Calculated properties

[r2SCAN] MgZr4Ru5 (P4/mmm): mean net atomic charge of Mg from Bader analysis = 1.57 e, mean net atomic charge of Zr from Bader analysis = 1.54 e, mean net atomic charge of Ru from Bader analysis = -1.55 e
[r2SCAN] ScRhIrSn (I-4m2, no. 119): mean net atomic charge of Sc from Bader analysis = 1.60 e, mean net atomic charge of Rh from Bader analysis = -0.81 e, mean net atomic charge of Ir from Bader analysis = -1.37 e, mean net atomic charge of Sn from Bader analysis = 0.57 e
[r2SCAN+rVV10] Zn2SnSb2 (I4cm, no. 108): mean net atomic charge of Zn from Bader analysis = 0.29 e, mean net atomic charge of Sn from Bader analysis = 0.37 e, mean net atomic charge of Sb from Bader analysis = -0.48 e
[r2SCAN] Sc4Ge2O (I4/mmm, no. 139): mean net atomic charge of Sc from Bader analysis = 1.51 e, mean net atomic charge of Ge from Bader analysis = -2.26 e, mean net atomic charge of O from Bader analysis = -1.52 e